Zn₄As₂Se [I-42d, tetragonal], Cu_Zn defect
functional: r2SCAN+rVV10, against HSE06's band edges
copper acceptor depth relative to the valence band edge: 0.88 eV
depth ΔE of the deepest defect level from the closer of Ec and Ev: 0.88 eV